First-principles data

WOCl4 + BH3 → WH(BH2O)Cl4 (addition, gas phase) by CCSD(T)//ωB97X-D3(BJ) (remark: not checked against measurements; a species has a lower, rearranged form) -> 298 K reaction enthalpy -12.8 kJ/mol
MoO2F2 + CH3OH → MoO(CH3O)(OH)F2 (addition, gas phase) by ωB97M-V//ωB97X-D3(BJ) (remark: not checked against measurements) -> 298 K reaction enthalpy -45.4 kJ/mol, Gibbs free energy change for the reaction at 100 °C and 1 bar 12.9 kJ/mol, Gibbs free energy change for the reaction at 200 °C and 1 bar 28.9 kJ/mol, Gibbs free energy change for the reaction at 300 °C and 1 bar 44.7 kJ/mol, Gibbs free energy change for the reaction at 400 °C and 1 bar 60.4 kJ/mol
gas-phase reaction HiPr-amd → CH3CH(CH3)NHC(CH3)N + CH3CHCH3, HiPr-amd: N,N'-diisopropylacetamidine by PBE0-D3(BJ) (remark: not checked against measurements) -> ΔH_298K of reaction 308.4 kJ/mol, entropy of reaction at 298 K and 1 bar 206 J/(mol K)
the gas-phase reaction Al(N(CH3)2)2I → Al(N(CH3)2)2 + I by optB88-vdW//PBE0-D3(BJ) (remark: not checked against measurements) -> ΔH_298K of reaction 336.7 kJ/mol
gas-phase reaction MoHF3 → MoF2 + HF by ωB97M(2)//PBE0-D3(BJ) (remark: not checked against measurements) -> ΔH_298K for the reaction 206.9 kJ/mol
the gas-phase oxidative addition Rh(acac)(CO) + HI → RhH(acac)I(CO), acac: acetylacetonate by PW6B95-D3(BJ)//ωB97X-D3(BJ) (remark: the same calculation in ωB97M-V missed its lab check on transition metals' reaction enthalpies) -> 298 K reaction enthalpy -151.9 kJ/mol
the gas-phase reaction SeH(OEt) → SeH2 + MeCHO by PBE0-D3(BJ) (remark: not checked against measurements) -> ΔH_298K for the reaction -35.5 kJ/mol, entropy of reaction at 298 K and 1 bar 152 J/(mol K)
the gas-phase ligand exchange RhCl(CO)2 + Al(C2H5)3 → Rh(C2H5)(CO)2 + Al(C2H5)2Cl by CCSD(T)//ωB97X-D3(BJ) (remark: not checked against measurements) -> 298 K reaction enthalpy -112.8 kJ/mol
gas-phase reaction SiH3OC(CF3)(CHC(CF3)(O)) → SiH3OC(CF3)(CHCO) + CF3 by ωB97M-V//PBE0-D3(BJ) (remark: not checked against measurements) -> ΔH_298K of reaction 346.1 kJ/mol
gas-phase reaction Ti(N(CH3)2)4 → TiH(N(CH3)2)3 + CH3NCH2 by PBE0-D3(BJ) (remark: not checked against measurements) -> ΔH_298K of reaction 201.2 kJ/mol, entropy of reaction at 298 K and 1 bar 166 J/(mol K)
protonolysis reaction SiHCl3(g) + HN(CH3)2(g) → SiCl3N(CH3)2(g) + H2(g) by PBE0-D3(BJ)//ωB97X-D3(BJ) -> 298 K reaction enthalpy -63.1 kJ/mol
protonolysis reaction MoO2I2(g) + CH3OH(g) → MoO2(CH3O)I(g) + HI(g) by PW6B95-D3(BJ)//ωB97X-D3(BJ) (remark: the same calculation in ωB97M-V missed its lab check on transition metals' reaction enthalpies) -> 298 K reaction enthalpy 11.5 kJ/mol
homogeneous gas reaction AlH(CH3)2 + OH → Al(CH3)2 + H2O (abstraction route) by ωB97M-V//ωB97X-D3(BJ) -> 298 K reaction enthalpy -126.2 kJ/mol, Gibbs free energy change for the reaction at 100 °C and 1 bar -125.9 kJ/mol, Gibbs free energy change for the reaction at 200 °C and 1 bar -125.7 kJ/mol, Gibbs free energy change for the reaction at 300 °C and 1 bar -125.5 kJ/mol, Gibbs free energy change for the reaction at 400 °C and 1 bar -125.1 kJ/mol
gas-phase reaction SiCl2(CH3)2 → SiCl2(CH2)(CH3) + H by rev-vdW-DF2//PBE0-D3(BJ) (remark: not checked against measurements) -> ΔH_298K of reaction 426.4 kJ/mol
the gas-phase addition MoO2I2 + HI → MoO(OH)I3 by CCSD(T)//ωB97X-D3(BJ) (remark: not checked against measurements) -> 298 K reaction enthalpy 9.9 kJ/mol
gas-phase reaction Ru(dmbd)(CO)3 → Ru(dmbd)(CO)2 + CO, dmbd: 2,3-dimethylbutadiene by RPBE//PBE0-D3(BJ) (remark: the same calculation in ωB97M-V missed its lab check) -> ΔH_298K of reaction 145.7 kJ/mol